DFT results

intermetallic BaPr<sub>3</sub>Ni<sub>4</sub> (P2/c, #13), NM calculation by DFT-r2SCAN -> volume 24 A^3/atom
chalcopyrite ZnSnSb<sub>2</sub> by r²SCAN+rVV10 -> ρ 5.72 g cm⁻³, energy above the convex hull of competing phases -41 meV per atom, cohesive energy of the solid 2.77 eV/atom [measured: density 5.752 g/cm³ (chalcopyrite, X-ray)]
CaThIr (Cmcm) by r²SCAN+rVV10 -> frequency of the softest optical mode at the Brillouin-zone center 20 cm-1, highest Γ-point phonon frequency without LO–TO splitting 192 cm-1
Ra<sub>2</sub>ZnN<sub>2</sub> (radium zinc nitride) (I4/mmm, #139) by DFT-HSE06 -> calculated minimum direct energy gap 1.14 eV
Co<sub>3</sub>AlO<sub>6</sub> (cobalt aluminum oxide) (R3, #146) by DFT-r2SCAN -> volume 8 A^3/atom
As2 Ba1 O11 Ta2 (R32, #155), metal: Al, role: anode by DFT-r2SCAN -> mean discharge potential against aluminum with a lower cut-off of 0.05 V 0.65 V, specific capacity Q for Al at potentials ≥ 0.05 V 1429 mAh/g, volumetric change when discharged against aluminum to a 0.05 V cut-off 73 %
Y<sub>2</sub>MgTe<sub>4</sub> (yttrium magnesium telluride) (R-3m, #166) by r²SCAN+rVV10 -> heat of formation -1.4 eV/atom
LiZnVO₄ (Cmcm, orthorhombic) by DFT-r2SCAN -> calculated band gap E<sub>g</sub> 3.4 eV